Computed values

We ran r²SCAN+rVV10 on a zero-bias MIM junction of FE Hf₀.₅Zr₀.₅O₂(001) (Pca2_1) with Cu(110) on both sides (cation-ordered monodomain film of 8 cation layers, fcc Cu electrodes strained to the film lattice, sharp interfaces, P relative to cubic fluorite, layer index increasing along P) (remark: not checked against measurements) and found that its mean net Bader charge on the cations of cation layer 7 is 2.67 e and its mean net Bader charge on the cations of cation layer 8 is 2.46 e. When a metal-ferroelectric-metal stack of (001)-oriented P4mm KNbO₃ and Ag(001) electrodes at zero bias (17 cation planes thick, ending in NbO2, fcc Ag strained to fit the film, abrupt single-domain model, polarity named as it started, planes counted from the interface that the polarization points away from) is calculated with r²SCAN+rVV10 (remark: not checked against measurements; the film lost most of its polarization as it relaxed), the mean net Bader charge on the cations of cation layer 7 is 2.82 e, the mean net Bader charge on the cations of cation layer 8 is 0.83 e, the mean net Bader charge on the cations of cation layer 9 is 2.80 e, the mean net Bader charge on the cations of cation layer 10 is 0.83 e, the mean net Bader charge on the cations of cation layer 11 is 2.80 e and the mean net Bader charge on the cations of cation layer 12 is 0.83 e. We ran r²SCAN+rVV10 on a short-circuited Pd(111)/wurtzite Al₀.₆₇Sc₀.₃₃N(0001)/Pd(111) capacitor (8 cation monolayers, alloy ordered with zigzag chains of the minor cation, misfit taken up by straining the fcc Pd, atomically abrupt interfaces, no domain walls, numbering starts at the interface with negative polarization charge) (remark: not checked against measurements) and found that its mean net Bader charge on the cations of cation layer 7 is 2.23 e and its mean net Bader charge on the cations of cation layer 8 is 2.16 e. We ran r²SCAN+rVV10 on a shorted capacitor of wurtzite AlN (0001) between Cu(110) electrodes (8 cation planes thick, fcc Cu strained to fit the film, abrupt single-domain model, planes counted from the interface that the polarization points away from) (remark: not checked against measurements) and found that its mean net Bader charge on the cations of cation layer 7 is 2.41 e and its mean net Bader charge on the cations of cation layer 8 is 2.26 e.